Task: estimate the r2SCAN+rVV10 result for a Si atom (in Cl3Si; bonded to 3 Cl, and to O of the surface) of reacted SiCl4 (split into Cl3Si (on O) and Cl (on Hf)) on a-HfO2 functionalized with OH at 6.7 groups/nm² (surface coverage 0.84 nm⁻²) (remark: one small patch, and a learned potential made the glass; other products may be lower).
Answer: shortest Si-Cl bond distance 2.04 Å, d_max(Si–Cl) 2.05 Å, Si–O bond length to the surface 1.59 Å and height z (z = 0 at the top heavy atom of the adsorbate-free surface) 0.1 Å

Q: What does r2SCAN+rVV10 give for a Si atom (bonded to 4 Cl, and to O of the surface) of intact adsorbed SiCl4 on a-Al2O3 functionalized with OH at 7.2 groups/nm² (surface coverage 0.90 nm⁻²) (remark: one small patch, and a learned potential made the glass; the surface is metastable, as it has a lower form; a bond of the surface opens)?
A: The shortest Si-Cl bond distance is 2.06 Å, the d_max(Si–Cl) is 2.25 Å, the Si–O bond length to the surface is 1.73 Å and the height z (z = 0 at the top heavy atom of the adsorbate-free surface) is 1.0 Å.

Q: What does r2SCAN+rVV10 give for a Si atom (in Cl2Si; bonded to 2 Cl, and to O and Ru of the surface) of reacted SiCl4 (split into Cl2Si (on O and Ru) and 2 × Cl (on Ru)) on (2×2)-O/Ru(0001) (0.25 ML, hcp hollow) (surface coverage 0.99 nm⁻²) (remark: other products may be lower)?
A: The shortest Si-Cl bond distance is 2.04 Å, the d_max(Si–Cl) is 2.21 Å, the Si–O bond length to the surface is 1.65 Å, the Si–Ru bond length to the surface is 2.32 Å and the height z (z = 0 at the top heavy atom of the adsorbate-free surface) is 0.9 Å.

Q: What does r2SCAN+rVV10 give for a Si atom (in Cl3Si; bonded to 3 Cl, and to O of the surface) of reacted SiCl4 (split into Cl3Si (on O) and Cl (on Si)) on dried a-SiO2 with strained, exposed Si atoms and 1.4 free OH groups per nm² (surface coverage 0.69 nm⁻²) (remark: one small patch, and a learned potential made the glass; the surface is metastable, as it has a lower form; other products may be lower)?
A: The shortest Si-Cl bond distance is 2.02 Å, the d_max(Si–Cl) is 2.03 Å, the Si–O bond length to the surface is 1.60 Å and the height z (z = 0 at the top heavy atom of the adsorbate-free surface) is 0.5 Å.

Task: estimate the r2SCAN+rVV10 result for a Si atom (in Cl2Si; bonded to 2 Cl, and to O and Ir of the surface) of reacted Si2Cl6 (split into Cl2Si (on Ir and O), Cl3OSi (with O from the slab, on Ir) and Cl (on Ir)) on Ir(111), with a quarter layer of O in fcc hollows (2×2) (coverage 0.98 per nm²) (remark: other products may be lower).
Answer: shortest Si-Cl bond distance 2.04 Å, d_max(Si–Cl) 2.20 Å, Si–O bond length to the surface 1.65 Å, Si–Ir bond length to the surface 2.30 Å and height z (z = 0 at the top heavy atom of the adsorbate-free surface) 1.1 Å